Task: estimate the r²SCAN result for Mo3V [Fm-3m, No. 225].
Answer: V 3d orbital occupancy per atom 3.8, band center ε_3d − EF of occupied V states -1.82 eV, Mo 4d orbital occupancy per atom 5.2 and band center ε_4d − EF of occupied Mo states -2.64 eV

Task: estimate the r²SCAN+U result for Cu2Fe3O8Pd [R-3m, No. 166].
Answer: minimum Cu–O interatomic distance 1.98 angstrom, minimum Fe–O interatomic distance 2.01 angstrom and minimum Pd–O interatomic distance 2.04 angstrom

Q: What does r²SCAN give for Sc4Se5Y [Immm, No. 71]?
A: The Y 4d orbital occupancy per atom is 2.3, the Sc 3d orbital occupancy per atom is 2.0, the band center ε_3d − EF of occupied Sc states is -3.17 eV, the Se 4p orbital occupancy per atom is 4.7 and the band center ε_4p − EF of occupied Se states is -5.32 eV.

Task: estimate the r²SCAN result for Al2Cu4Zn3 [P-3m1, No. 164].
Answer: minimum Cu–Zn interatomic distance 2.50 angstrom and minimum Cu–Al interatomic distance 2.53 angstrom

Task: estimate the HSE result for Se2SrTe [Pmn21, No. 31].
Answer: computed band gap Eg 1.40 eV

Task: estimate the r²SCAN result for GaGeHf4 [I422, No. 97].
Answer: modulus of the gallium nuclear quadrupole coupling e²Qq/h 41.1 MHz, frequency of the uppermost Ga NQR line 20.6 MHz, EFG Vzz (Ge) 8.98 ×10²¹ V/m², germanium electric field gradient (EFG) asymmetry parameter 0.00, modulus of the germanium nuclear quadrupole coupling e²Qq/h 42.6 MHz and frequency of the uppermost Ge NQR line 7.10 MHz

Task: estimate the r²SCAN+rVV10 result for Pb2Np3S8 [C2/m].
Answer: hole effective mass at 3 degrees from the direction perpendicular to the bc plane 1.4 m0, hole effective mass along the b axis 4.8 m0 and hole effective mass at 3° from the c axis 6.9 m0

Q: What does r²SCAN shifted to the HSE06 gap give for Cs2KNpO4 [P2/m]?
A: The refractive index in the long-wavelength limit is 1.88, the high-frequency dielectric constant is 3.53, the refractive index at 589 nm is 1.94, the zero-frequency electronic birefringence Δn(0) is 0.136, the optical birefringence at 589 nm is 0.213 and the V-number is 13.

Task: estimate the r²SCAN result for CaGaF5 [C2/c].
Answer: average QTAIM atomic volume of Ca 11.7 Å3, average QTAIM atomic volume of Ga 6.5 Å3 and average QTAIM atomic volume of F 15.8 Å3

Task: estimate the HSE result for Bi2Sr2Zn [Cmc21, No. 36].
Answer: computed Eg^dir 0.44 eV and computed band gap including spin-orbit coupling 0.00 eV

Q: What does r²SCAN give for GaMg6Zn5 [Cmmm, No. 65]?
A: The Drude plasma energy ħΩ_p is 8.07 eV, the √⟨v_F²⟩ is 12.1 ×10⁵ m/s, the product of electrical resistivity ρ and carrier mean free path λ is 9.62 ×10⁻¹⁶ Ω m², the minimum plasma frequency is 7.94 eV, the plasma frequency along the direction where it is highest is 8.25 eV and the ρλ product along the best axis is 9.37 ×10⁻¹⁶ Ω m².

Task: estimate the r²SCAN+U result for Ca2Cl2CuO10Po4 [P-1, No. 2].
Answer: absolute local spin moment on Cu including SOC 0.68 Bohr magnetons

Q: What does r²SCAN give for CaCu4Ge2 [R-3m]?
A: The ρ × λ (worst axis) is 58.6 ×10⁻¹⁶ Ω m².

Q: What does r²SCAN give for HfIn3Ir2Y2 [Amm2, No. 38]?
A: The average Bader charge of Y is 1.65 e, the average Bader charge of Hf is 1.65 e, the average Bader charge of Ir is -1.91 e and the average Bader charge of In is -0.38 e.

Task: estimate the r²SCAN+rVV10 result for (NH4)2Pd(C2O4)2·2H2O [P21/c].
Answer: N 2p orbital occupancy per atom 4.2, occupied N 2p band center relative to the valence band maximum -7.18 eV, H 1s orbital occupancy per atom 0.4, occupied H 1s band center relative to the valence band maximum -7.40 eV, Pd 4d orbital occupancy per atom 8.6 and occupied Pd 4d band center relative to the valence band maximum -1.24 eV

Q: What does r²SCAN+rVV10 give for Cs2I6InTl [R-3, No. 148]?
A: The heat of formation is -1.11 eV atom⁻¹.